Task: estimate the LAK on r2SCAN geometries result for an O atom (bonded to 1 Ga and 3 Zn; 3.49 Å from the defect) at interstitial H (charge -1; as H on metal; nearest metals Zn at 1.7 Å, In at 2.0 Å, Ga at 2.9 Å, Zn at 2.9 Å and Zn at 3.2 Å) in amorphous In-Ga-Zn oxide (In:Ga:Zn = 3:1:2) (remark: such values missed their lab check; a learned potential made the glass; usually not the lowest form at this charge; the sign means little, as η is near 1).
Answer: C_Q (e²qQ/h) of ¹⁷O -3.17 MHz

Q: What does HSE06 on r2SCAN geometries give for an O atom (bonded to 1 In, 2 Ga and 1 Zn; 3.88 Å from the defect) at interstitial H (charge -1; as a hydroxyl; nearest metals Zn at 2.4 Å, Ga at 2.4 Å, Ga at 2.8 Å, Ga at 3.4 Å and Ga at 3.6 Å) in a-InGaZnO4 model prepared by cooling at 270 K/ps (remark: such values missed their lab check; a learned potential made the glass; metals trap two of the electrons, and in HSE06 such forms are almost never as stable as charge +1; includes a lasting rearrangement of the glass)?
A: The C_Q (e²qQ/h) of ¹⁷O is -2.97 MHz.